Calculations on In at the Pb position in cubic Ba₄ScPb₃O₁₂ (Im3̄m, cubic) (1 out of 6) with r2SCAN yield a density of states N(E) averaged over approximately E_F ± 0.4 eV of 0.704 states/eV per atom.

Calculations on tetragonal Nb₂FePtSn₂ (I4̄2d, tetragonal) with LDA yield a volume per atom of 18.3 A^3/atom.

Calculations on orthorhombic InGa₂P₂Sb (Imm2, orthorhombic) with r2SCAN+rVV10 yield a computed VBM–CBM gap of 0.52 eV.

With MS2, we obtain for a (101̄0)-oriented trigonal Pb₅SnS₄Se₂ surface (P3̄m1, trigonal) (10.9 Å thick film) a CBM depth below vacuum of 3.98 eV.

With r2SCAN+D3(BJ), we obtain for triclinic SiSbTe₂S (P1, triclinic) a CBM effective mass of 0.20 m₀.

With r2SCAN, we obtain for orthorhombic Cs₂LiSb (Cmcm, orthorhombic) a CBM effective mass of 0.22 m₀.

Calculations on a (0001)-oriented hexagonal Ti₃AsSe₃ surface (P6₃/m, hexagonal) (3.5 Å thick film) with HSE06 yield a computed direct gap E_g,dir of 0.959 eV.

With MACE-MPA-0 (machine-learned potential), we obtain for hexagonal Y₆NiSiGe (P6̄, hexagonal) a polycrystalline transverse sound velocity of 2.083 km/s and a θ_D from elastic constants of 238.7 K.

Calculations on Na at the Hf position in tetragonal Hf₂ZrIr₉ (P4/mmm, tetragonal) (1 out of 4) with vdW-DF-C09 yield a density of states N(E) averaged over approximately E_F ± 0.4 eV of 0.846 states/eV per atom.

Calculations on a slab cut parallel to the (110) plane of HgTl (thickness of about 11 Å, with substitution of the outermost Hg by Mg) with WC (remark: doubtful) yield a density of states N(E) averaged over approximately E_F ± 0.2 eV of 0.472 states/eV per atom.

Calculations on a neutral vacant F site in monoclinic Rb₂OsO₂F₄ (C2/m, monoclinic) (36 atoms per supercell, pure elements as reference) with SevenNet-0 (machine-learned potential) yield a defect formation enthalpy ΔH_f of 2.89 eV.

With optB88-vdW, we obtain for a (112̄0)-oriented hexagonal Sr₂Au₂PAs surface (P6̄m2, hexagonal) (8.8 Å thick film) a computed VBM–CBM gap of 0.42 eV.

With r2SCAN, we obtain for the (100) surface of Ta2NbWRu2 (Cmmm) (8.9 Å film) a density of states N(E) averaged over approximately E_F ± 0.2 eV of 0.762 states/eV per atom.

Calculations on Zn3AsPO8 (P1) with SevenNet-l3i5 (machine-learned potential) yield a K_0 of 69 GPa.

With LDA, we obtain for a slab cut parallel to the (001) plane of YAgS₂ (roughly 12 angstroms thick, using the ordered phase's crystallographic axes) a CBM depth below vacuum of 3.95 eV.

With WC, we obtain for the (110) surface of BaHg2 (Imma) (6.5 Å film) a work function of 1.53 eV.

Calculations on the (11-20) surface of BaIrGeO6 (P312) (5.1 Å film) with HSE06 (remark: not the ground state) yield a maximum spin magnetic moment on a single atom of 0.357 μB.

Calculations on the (100) surface of BaSrSi (Pnma) (4.2 Å film) with LDA yield an ionisation energy of 1.21 eV.

Calculations on tetragonal MgCo₄Ge₆ (I4̄2m, tetragonal) with SevenNet-l3i5 (machine-learned potential) yield a volume per atom of 15.1 A^3/atom.

With r2SCAN, we obtain for a neutral Sc-on-In antisite (site 3 of 3) in YSc2In3N6 (Pmm2) (24-atom cell) an average outward breathing displacement of the defect's nearest neighbours of -0.051 Å and a largest host-atom relaxation distance of 0.069 Å.

Calculations on the (001) face of scheelite-type barium molybdate(VI) (I4₁/a, tetragonal) (12.6 Å thick film) with r2SCAN yield a computed VBM–CBM gap of 4.39 eV. When bulk BaMoO4 (scheelite, I41/a) is measured, the optical gap is 4.3 eV (powder, solid-state synthesis at 900 C, crystallite size 154 nm, UV-Vis absorption).

Calculations on the (010) surface of CaLa2HfO6 (P21/c) (9.0 Å film) with HSE06 yield a mean distance to the closest neighbouring atom of 2.140 Å, an extent of the slab's atomic coordinates along the surface normal of 7.741 Å and a separation of the closest pair of atoms of 1.933 Å.

Calculations on a neutral H interstitial in orthorhombic MgCdZnSe₃ (Imm2, orthorhombic) (30 atoms per supercell) with LDA yield a net spin magnetization integrated over the cell of 1 μB and a maximum spin magnetic moment on a single atom of 0.146 μB.

With r2SCAN, we obtain for Zn at the Fe position in cubic ZrFeCo₄ (F4̄3m, cubic) (1 out of 4) an energy of substitution of -0.04 eV.

Calculations on K at the Ba position in tetragonal BaPtGaSn₂ (I4mm, tetragonal) (1 out of 5) with PBEsol yield a density of states N(E) averaged over approximately E_F ± 0.4 eV of 0.398 states/eV per atom.

With PBEsol, we obtain for hexagonal Ti₂CoGa₃ (P6₃/mmc, hexagonal) an elastic stiffness constant C13 of 90.74 GPa, an elastic stiffness constant C33 of 289.6 GPa, an elastic stiffness constant C44 of 108.1 GPa, a maximum spin magnetic moment on a single atom of 0.614 μB, a Poisson's ratio from the Hill-averaged bulk and shear moduli of 0.233 and a longitudinal wave velocity of the polycrystalline aggregate of 6.226 km/s.

With r2SCAN+D3(BJ), we obtain for a (100)-oriented orthorhombic Mg₅Sb surface (Cmmm, orthorhombic) (11.1 Å thick film) a surface energy of 0.80 J m-2.

With HSE06, we obtain for cubic Ba₂AuSb (Fm3̄m, cubic) a computed VBM–CBM gap of 0.98 eV.

Calculations on a (001)-oriented orthorhombic Sr₃SeTe₂ surface (Immm, orthorhombic) (13.8 Å thick film) with mBEEF yield a computed VBM–CBM gap of 2.14 eV.

With PBEsol, we obtain for Sn at the Mg position (next to 2 Ca and 10 Mg) in hexagonal CaMg₁₄Hf (P6̄m2, hexagonal) (1 out of 28) a density of states N(E) averaged over approximately E_F ± 0.4 eV of 0.537 states/eV per atom.

With PBE0, we obtain for CaMgF4 (I41md) a G_VRH of 28.43 GPa, a Young's modulus E in the Hill approximation of 76.03 GPa, a ΔE_mix vs. P42/mnm MgF₂ and P42/mnm CaF₂ of 36.38 meV atom⁻¹, a Poisson's ratio from the Hill-averaged bulk and shear moduli of 0.337, a longitudinal wave velocity of the polycrystalline aggregate of 6.326 km/s and a polycrystalline transverse sound velocity of 3.135 km/s.

With r2SCAN+D3(BJ)-ATM+SOC, we obtain for I at the S position (site 1 of 3) in trigonal MoSTe (P3m1, trigonal) (1 out of 12) an energy of substitution of 1.61 eV.